DFT results

* a-InGaZnO4, O atom (bonded to 2 In and 1 Ga; 2.97 Å from the defect) at interstitial H (charge -1; as H on metal; nearest metals Ga at 1.6 Å, Zn at 2.0 Å, Ga at 2.8 Å, In at 3.0 Å and Ga at 3.3 Å): HSE06 on r²SCAN geometries (remark: such values missed their lab check; a learned potential made the glass; usually not the lowest form at this charge; includes a lasting rearrangement of the glass) ¹⁷O quadrupolar coupling constant C_Q 6.07 MHz
* HfSiO4 (amorphous), reaction Si-O + H2O → Si-OH + H-O of one molecule with one Si-O bond, at one 1.65 Å bond picked for a low transition state, with the attacked Si bonded to 4 O, and the leaving O to 1 Si and 2 Hf at angles of 102° and 127° to the bond, in the product: r²SCAN+rVV10 (remark: a learned potential made the glass; other bonds change too; the attacked bond doesn't fully break) Bader charge on Si at the site of attack 3.24 e, partial charge (Bader) on the leaving O -1.40 e, partial charge (Bader) on the molecule's O -1.43 e, Bader charge q(H) of the transferred atom 0.68 e
* orthorhombic (Pca2_1) Hf0.5Zr0.5O2(111) ferroelectric capacitor with Ru(0001) electrodes at zero bias, 6 cation planes thick, ordered alloy, hcp Ru strained to fit the film, abrupt single-domain model, polarization counted from cubic fluorite, with 1/2 O added and 1/2 H added for each outermost cation at its top interface, polarized away from the top interface: PBEsol on r²SCAN+rVV10 geometries (remark: not checked against measurements) top-interface n-type SBH change from its stoichiometric value 0.45 eV
* monolayer SnTe in the SnS structure, with +2% strain applied along armchair at constant zigzag lattice parameter, initialized polar and then relaxed: HSE06 on r²SCAN+rVV10 geometries (remark: not checked against measurements) valence band maximum relative to the vacuum above (at 0.80 of the way from Γ to X) -4.403 eV, E_CBM at wave vector 0.83 × ΓY w.r.t. the vacuum above the top surface -3.219 eV
* reaction Ru(CH2CHCHCH2)(PhEt)(g) + 12 NH3(g) → Ru(s) + 12 HCN(g) + 20 H2(g), PhEt: ethylbenzene: rev-vdW-DF2 (remark: this method missed its lab check, putting depositions too far uphill) reaction energy without zero-point or thermal corrections 25.45 eV, Gibbs reaction energy at 200 °C, all gases at 1 bar each 8.66 eV, Gibbs reaction energy at 300 °C, all gases at 1 bar each 6.12 eV, Gibbs reaction energy at 400 °C, all gases at 1 bar each 3.52 eV
* cleavage of the InCl(NSi2H6)–Cl bond in gas-phase InCl2(NSi2H6): B2GP-PLYP-D3(BJ)//ωB97X-D3(BJ) (remark: not checked against measurements) bond strength (BDE, 0 K) 3.74 eV
* third intermediate in the aqueous cleavage of the Si-N bond of SiF2-NH in the ring SiF2NH(SiH2NH)2 (a cluster model of silicon nitride) by F⁻, 3 further explicit waters, etchant at 1 mol/L, associative path; at this point: adduct: B3LYP-D4/C-PCM interatomic distance r(Si-N) for the bond to the departing group 2.054 Å, Si–O distance to the incoming group 1.746 Å, bond angle between the newly attached and departing groups 174 °
* strained Si0.5Ge0.5(001)-(2×1):Cl, lattice-matched in plane to Si (strain −2.0%), reaction SiH4(g) + Cl* → H* + SiH3Cl(g) (exchange with a surface group; the two bonds swap partners) at a surface Si atom, A = 2.36 nm² per surface cell: transition-state theory on RPBE//r²SCAN+rVV10 (remark: not checked against measurements; one random arrangement of the alloy) log10 of the reaction rate per free site in s⁻¹ from the gas at 1 Torr and 400 °C -13.0, log10 of the reaction rate per free site in s⁻¹ from the gas at 1 Torr and 600 °C -9.3, log10 of the reaction rate per free site in s⁻¹ from the gas at 1 Torr and 800 °C -6.9, log10 of the reaction rate per free site in s⁻¹ from the gas at 1 Torr and 1000 °C -5.2
* the gas-phase dissociation GaH2(NEt2)⁻ → GaH(NEt2) + H⁻: ωB97M-V//ωB97X-D3(BJ) (remark: not checked against measurements; the ion is at best metastable) E_diss at 0 K 2.66 eV
* Cl-adsorbed Al(111) (θ = 14.5 Cl/nm², initially adsorbate-free surface), reaction 1/2 Cl2(g) → Cl(surface), surface area of 0.83 nm² per cell: rev-vdW-DF2//r²SCAN+rVV10 (remark: r2SCAN+rVV10 missed its lab check; a rebuilt layer, which a real surface needn't reach) cumulative average reaction energy up to this coverage, starting from zero -2.18 eV, mean differential reaction energy over the coverage step from 10.9 per nm² to this coverage -2.11 eV
* gas-phase reaction BCl3(PMe3) → BCl3 + PMe3: PBE0-D3(BJ) (remark: this method missed its lab check) bond strength as the dissociation enthalpy at T = 298 K 135.8 kJ mol⁻¹, reaction entropy at 298 K and 1 bar 165 J/(mol K)
* CH3NHCH2* → CH3NHCH* + H* on Cu(111): optB88-vdW//rev-vdW-DF2 (remark: the same calculation in rev-vdW-DF2 missed its lab check) activation energy from the adsorbed reactant 1.09 eV
* α-cristobalite SiO2(101) with 4.9 single Si-OH groups per nm², reaction O-H* + Mo(NtBu)2(NMe2)2 → O-Mo(NtBu)(NHtBu)(NMe2)2* (addition across a double bond), A = 1.63 nm² per surface cell: r²SCAN+rVV10 zero-point energy correction to the activation energy from the adsorbed state -0.12 eV, ΔE_ZPE of the TS with respect to the separated reactants -0.12 eV, ΔE_ZPE of adsorption, prior to reaction 0.00 eV, ΔE_ZPE of the product state, referenced to the separated reactants 0.04 eV
* MoO2Cl adsorbed on Mo(321): rev-vdW-DF2 change in zero-point vibrational energy (ZPVE) upon adsorption 0.02 eV, q_Bader(ads) -1.93 e, work function change upon adsorption at one adsorbate per 1.11 nm² 0.19 eV, maximum harmonic vibrational wavenumber of the adsorbate 497 1/cm
* hydroxylated wurtzite ZnO(0001), with 5.6 bridging OH per nm², surface Zn atom (bonded to 3 O, and to N of the adsorbate; 1.1 Å below the adsorbate-free surface's top heavy atom) beside the adsorbed product of the step O-H* + Hf(NMe2)4 → O-Hf(NMe2)3* + HNMe2, coverage 0.92 per nm²: r²SCAN ΔSCF on r²SCAN+rVV10 geometries (remark: its lab check passed, but had no case like this; the slab has an unscreened polarization field; the slab's own field lowers the top's lines by roughly 0.2 eV against the substrate's; the product may have lower forms) Zn 2p3/2 BE shift from the substrate signal 0.17 eV, initial-state component of the Zn 2p3/2 binding energy shift with respect to the substrate line 0.21 eV
* clean W(110), tetrakis(dimethylamido)hafnium adsorbed on a full inhibitor layer of C6H6 (bound by C6H6 → C6H5* + ½ H2; 2.7 per nm²), less one molecule per cell,, A = 1.48 nm² per cell: transition-state theory on optB88-vdW//r²SCAN+rVV10 (remark: not checked against measurements; with estimated vibrations) Arrhenius desorption activation energy of the intact molecule at 250 °C 1.17 eV, log10 of the rate coefficient for molecular desorption in s⁻¹ at 150 °C 9.7, log10 of the rate coefficient for molecular desorption in s⁻¹ at 250 °C 12.4
* single Ag adatom on suspended graphene with one C vacancy, biaxially stretched by 6%: HSE06+rVV10 on r²SCAN+rVV10 geometries (remark: the same calculation in r2SCAN+rVV10 missed its lab check) E_bind at the most favourable binding site, free-atom reference, positive when bound 3.10 eV, ETS (through-sheet penetration, free atom = 0) -1.95 eV, energy at the global minimum site vs. adatom on the pristine sheet -2.88 eV, energy at the top of the pass-through path measured from the adatom state on the pristine monolayer -1.73 eV
* dinickel silicide (Ni2Si) [Pnma, no. 62], random substitution of silicon by nickel, 12.0 defects per 100 lattice sites, i.e. 36% of the Si sublattice: r²SCAN on PBEsol geometries (remark: a cell changed shape, which a film might not allow) g(EF), electronic density of states per atom at the Fermi level 0.82 states/(eV atom)
* formation of the ReH⁺/H⁻ ion pair in electron collisions with free ReH2 molecules: CCSD(T)//ωB97X-D3(BJ) (remark: not checked against measurements; a ground state's spin is unsure) thermodynamic energy threshold E_thr at 0 K 9.26 eV
* Si dangling bond (backed by three Si) with added H near the interface of HfO2/SiO2 on Si(001) (model 2), 0.8 Å beneath the top (001) surface of Si in contact with SiO2, interface 1: HISS (remark: one site in one model; shallow levels aren't counted; a lower structure may be missing) single stable charge state over the full range of EF in the Si gap 0.00 e
* bilayer model 2 of a-SiO2 on top of a-InGaZnO4, O atom (bonded to 1 Ga at 1.84 Å and 2 In at 2.04 to 2.15 Å; 0.6 Å into the amorphous InGaZnO4 from the interface) in a stack: PBEsol ΔSCF on HSE06 geometries (remark: atoms' shifts narrowly missed their lab check; one small model of the interface) O 1s CLS vs. mean BE inside a-InGaZnO4 0.02 eV, initial-state (IS) term of the O 1s core-level shift (CLS) with the mean line inside the amorphous InGaZnO4 taken as zero -0.23 eV, core-hole screening contribution to the O 1s shift with respect to the average line in the interior of the amorphous InGaZnO4 0.25 eV
* one F atom filling a single Sc vacancy 0.2 Å beneath the Al/Sc-terminated (111) facet of Al3Sc, F moves off-site on relaxation: rev-vdW-DF2 (remark: this method missed its lab check on pure metals) substitution energy of F for Sc (F referenced to gas-phase HF minus ½ H2, Sc to solid Sc) 0.49 eV, ΔE_seg (this site minus the equivalent site at 4.9 Å depth) -1.78 eV
* gas-phase fragmentation of the Si(CF3)F2⁻ anion to F⁻ and neutral Si(CF3)F: ωB97M-V//ωB97X-D3(BJ) (remark: not checked against measurements) E_diss at 0 K 4.32 eV
* Cl-terminated Si(001)-(2×1) stepped surface whose SB step edges are rebonded, reaction PH3(g) + Cl* → PH2* + HCl(g) (exchange with a surface group; the two bonds swap partners) at a surface Si atom that is rebonded to a step, A = 4.73 nm² per surface cell: r²SCAN+rVV10 ΔE_ZPE of adsorption, prior to reaction 0.06 eV, ZPE correction to the reaction energy, separated reactants → separated products -0.01 eV